Computed values

At the ωB97M-V//ωB97X-D3(BJ) level, SiH2⁻ formation through loss of neutral PH3 in DEA to gaseous SiH2(PH3) (remark: not checked against measurements) shows a reaction threshold energy from thermochemistry at 0 K of -0.06 eV.
According to ωB97M-V//ωB97X-D3(BJ), the gas-phase dissociative ionization e⁻ + 4-MeOC6H4NH2 → C6H6N⁺ (SMILES Nc1cc[c]cc1) + OCH3 + 2 e⁻ (parent molecule: 4-methoxyaniline) has a reaction threshold energy from thermochemistry at 0 K of 11.84 eV.